{"compound": "BaCl2F2Sr", "space_group": "No. 74", "system": "substitutional sulfur impurity at the chlorine site (9-fold site), substituted fraction x = 1/8", "method": "MACE-MPA-0 (machine-learned potential)", "substitution energy [eV]": 2.64}
{"compound": "actinium nitride (AcN)", "space_group": "No. 186", "system": "substitutional carbon impurity at the nitrogen site, substituted fraction x = 1/24", "method": "r2SCAN", "substitution energy [eV]": 3.68}
{"compound": "CsO6Os2", "space_group": "No. 141", "system": "substitutional hydrogen impurity at the oxygen site, substituted fraction x = 1/24", "method": "PBEsol", "substitution energy [eV]": 2.32}
{"compound": "CGe2Si3", "space_group": "No. 119", "system": "substitutional phosphorus impurity at the carbon site, substituted fraction x = 1/5", "method": "PBE", "remark": "doubtful: it includes the strain energy of another functional's geometry", "substitution energy [eV]": -2.23}